Computed values

Within r2SCAN, from the optical spectrum, Cs2Rb2K2O (I41/acd) (wavelength: 633, thickness: 10) is found to have a plasma frequency of the Drude term of 2.29 eV. Within r2SCAN+rVV10, from the optical spectrum, ordered Ta₁.₅Nb₀.₅N₃ (P6₃/mcm) is found to have a plasma frequency of the Drude term of 1.84 eV. Within r2SCAN, from the optical spectrum, Ca3 La1 O4 (I4₁32) is found to have a plasma frequency of the Drude term of 2.43 eV. Hf4 S8 Zn1 (F-43m) was studied in r2SCAN+rVV10, from the optical spectrum, where its plasma frequency of the Drude term equals 3.28 eV.